PBEsol run on Hf3ZrSe4Te3S, sheet (remark: doubtful: the cell and its end members may not have kept one structure) finished: ΔE_mix vs. isostructural 2D Hf4Se4Te3S and 2D Zr4Se4Te3S = -2.246 meV per atom